The reaction [C11H19O2]* + HfCl4 → Cl* + [C11H19O2]HfCl3* at a full inhibitor layer of 2,2,6,6-tetramethyl-3,5-heptanedione (enol) (bound by Hthd → C11H19O2* + ½ H2; 1.3 per nm²) on clean W(110) surface (1.48 nm² cell, gas at 10 Pa) was studied in transition-state theory on r2SCAN+rVV10 (remark: not checked against measurements; from a constrained structure, not a true saddle; the top may be a constrained point on the way into the layer; with estimated vibrations), where its log10 of the pre-exponential factor for the reaction from the adsorbed state in s⁻¹ at 250 °C equals 11.6.

The reaction Ru(EtCp)2 → Ru(EtCp)* + EtCp* (Ru(EtCp)2 = bis(ethylcyclopentadienyl)ruthenium) at a full inhibitor layer of butyltrihydroxysilane (bound by Si(nBu)(OH)3 → SiC4H11O3* + ½ H2; 5.4 per nm²), less one molecule per cell, on clean Cu(111) surface (1.48 nm² cell, gas at 10 Pa) was studied in transition-state theory on r2SCAN+rVV10 (remark: not checked against measurements; a surface atom is drawn up, over an unknown barrier; from a constrained structure, not a true saddle; the inhibitors move aside, over an unknown barrier; the reference layer relaxed to a lower form; with estimated vibrations), where its log10 of the pre-exponential factor for the reaction from the adsorbed state in s⁻¹ at 250 °C equals 13.9 and its decadic logarithm of the rate coefficient in s⁻¹ for reaction out of the adsorbed state at 250 °C equals -25.1.

Within transition-state theory on r2SCAN+rVV10, the reaction [C5H4N]* + Mo(cht)(CO)3 → [C5H4N]Mo(cht)(CO)2* + CO (Mo(cht)(CO)3 = tricarbonyl(cycloheptatriene)molybdenum) at a full inhibitor layer of pyridine (bound by pyridine → C5H4N* + ½ H2; 4.6 per nm²) on clean Mo(110) surface (1.54 nm² cell, gas at 10 Pa) (remark: not checked against measurements; a higher saddle may lie on the way; from a constrained structure, not a true saddle; with estimated vibrations) is found to have a log10 of the pre-exponential factor for the reaction from the adsorbed state in s⁻¹ at 250 °C of 9.7.

Within transition-state theory on r2SCAN+rVV10, the reaction CoCp2 → Co(C5H5)* + C5H5* (CoCp2 = bis(cyclopentadienyl)cobalt) on a-HfO2 with an OH site density of 6.7 sites/nm² (1.19 nm² cell, gas at 10 Pa) (remark: this method missed its lab check on sticking probabilities; a lower path may exist; a spin crossing wasn't calculated; a structure isn't fully relaxed; its electronic state is in doubt; one patch of a glass that a learned potential made; the path was followed in a higher electronic state; the saddle covers only part of the step; with estimated vibrations) is found to have a log10 of the pre-exponential factor for the reaction from the adsorbed state in s⁻¹ at 250 °C of 12.6 and a decadic logarithm of the rate coefficient in s⁻¹ for reaction out of the adsorbed state at 250 °C of -3.3.

Within transition-state theory on r2SCAN+rVV10, the reaction Mo(PhEt)2 → C16H19Mo* + H* (by C-H scission, with the H going to the surface's N; Mo(PhEt)2 = bis(ethylbenzene)molybdenum) on distorted cubic TaN(100), bare (1.54 nm² cell, gas at 10 Pa) (remark: this method missed its lab check on sticking probabilities; a higher saddle may lie on the way; a structure isn't fully relaxed; the adsorbed molecule has a nearly broken bond; the ideal slab's distortion is peculiar to this cell; with estimated vibrations) is found to have a log10 of the pre-exponential factor for the reaction from the adsorbed state in s⁻¹ at 250 °C of 13.9 and a decadic logarithm of the rate coefficient in s⁻¹ for reaction out of the adsorbed state at 250 °C of 7.7.

The reaction Mo(CO)6 → Mo(CO)5* + CO* at a full inhibitor layer of butyltrihydroxysilane (bound by Si(nBu)(OH)3 → SiC4H11O3* + ½ H2; 5.6 per nm²) on bare TiN(100) (1.78 nm² cell, gas at 10 Pa) was studied in transition-state theory on r2SCAN+rVV10 (remark: not checked against measurements; a structure isn't fully relaxed; a surface atom is drawn up, over an unknown barrier; from a constrained structure, not a true saddle; its electronic state is in doubt; with estimated vibrations), where its log10 of the pre-exponential factor for the reaction from the adsorbed state in s⁻¹ at 250 °C equals 10.6 and its decadic logarithm of the rate coefficient in s⁻¹ for reaction out of the adsorbed state at 250 °C equals -81.9.

The reaction Ru(tmm)(CO)3 → Ru(tmm)(CO)2* + CO* (Ru(tmm)(CO)3 = tricarbonyl(trimethylenemethane)ruthenium) at a full inhibitor layer of butyltrihydroxysilane (bound by Si(nBu)(OH)3 → SiC4H11O3* + ½ H2; 5.1 per nm²) on bare Ru(0001) (1.57 nm² cell, gas at 10 Pa) was studied in transition-state theory on r2SCAN+rVV10 (remark: not checked against measurements; a structure isn't fully relaxed; from a constrained structure, not a true saddle; the inhibitors move aside, over an unknown barrier; with estimated vibrations), where its log10 of the pre-exponential factor for the reaction from the adsorbed state in s⁻¹ at 250 °C equals 12.5 and its decadic logarithm of the rate coefficient in s⁻¹ for reaction out of the adsorbed state at 250 °C equals -41.1.

The reaction O-[C3H9Si]* + AlH3(NMe3) → O-AlH2(NMe3)* + [C3H9Si]H (AlH3(NMe3) = trihydrido(trimethylamine)aluminium) at a full inhibitor layer of (dimethylamino)trimethylsilane (bound by SiMe3(NMe2) + H* → SiC3H9* + C2H7N; 0.7 per nm²) on SiOCH, modeled as methylated amorphous SiO2 with 2.8 Si-CH3 and 1.4 OH per nm² (1.45 nm² cell, gas at 10 Pa) was studied in transition-state theory on r2SCAN+rVV10 (remark: not checked against measurements; an unconfirmed saddle; one patch of a glass that a learned potential made; the slab may have a lower form; with estimated vibrations), where its log10 of the pre-exponential factor for the reaction from the adsorbed state in s⁻¹ at 250 °C equals 10.2 and its decadic logarithm of the rate coefficient in s⁻¹ for reaction out of the adsorbed state at 250 °C equals 2.2.

The reaction Si-H* + GeCl4 → Si-GeCl3* + HCl on H–Si(110) (every top-layer Si singly H-terminated) (1.25 nm² cell, gas at 10 Pa) was studied in transition-state theory on r2SCAN+rVV10 (remark: this method missed its lab check on sticking probabilities; with estimated vibrations), where its log10 of the pre-exponential factor for the reaction from the adsorbed state in s⁻¹ at 250 °C equals 12.1 and its decadic logarithm of the rate coefficient in s⁻¹ for reaction out of the adsorbed state at 250 °C equals -10.4.

The reaction MoCl5 → MoCl5* (in which the surface's O-H bond parts) on GaN(0001) with 75% of the surface Ga atoms bearing OH and 25% bearing H2O (1.05 nm² cell, gas at 10 Pa) was studied in transition-state theory on r2SCAN+rVV10 (remark: this method missed its lab check on sticking probabilities; a lower, reacted state exists; from a constrained structure, not a true saddle; includes a surface proton's move; the polar slab has an unscreened field; the slab has a lower form; with estimated vibrations), where its log10 of the pre-exponential factor for the reaction from the adsorbed state in s⁻¹ at 250 °C equals 12.5 and its decadic logarithm of the rate coefficient in s⁻¹ for reaction out of the adsorbed state at 250 °C equals -1.1.

Within transition-state theory on r2SCAN+rVV10, the reaction Si-H* + SiH3Cl → Si-SiH3* + HCl on Si0.5Ge0.5(100)-(2×1):H (1 H per dimer atom) (1.22 nm² cell, gas at 10 Pa) (remark: this method missed its lab check on sticking probabilities; one random arrangement of the alloy; with estimated vibrations) is found to have a log10 of the pre-exponential factor for the reaction from the adsorbed state in s⁻¹ at 250 °C of 12.8 and a decadic logarithm of the rate coefficient in s⁻¹ for reaction out of the adsorbed state at 250 °C of -4.3.

The reaction Ru(EtCp)* + H2 → RuH(EtCp)* + H* (with that H on an atom that held the fragment) on amorphous WO3 with 4.1 OH per nm² (a model of tungsten's native oxide), carrying the product of O-H* + Ru(EtCp)(dmpd) → O-Ru(EtCp)* + Hdmpd (1.46 nm² cell, gas at 10 Pa) was studied in transition-state theory on r2SCAN+rVV10 (remark: not checked against measurements; one patch of a glass that a learned potential made; the adsorbed and transition states count from slightly different forms of the surface; the precursor's own reaction is doubtful; the reference surface relaxed to a lower form), where its log10 of the pre-exponential factor for the reaction from the adsorbed state in s⁻¹ at 250 °C equals 13.1 and its decadic logarithm of the rate coefficient in s⁻¹ for reaction out of the adsorbed state at 250 °C equals 1.0.